Within SCAN+rVV10, BaPbBiTaO$_{6}$ (Cm) is found to have an average volume per atom of 15.4 Å³ per atom.

FeNi$_{7}$ (Fm$\bar{3}$m) was studied in r2SCAN+rVV10, where its average volume per atom equals 10.6 Å³ per atom.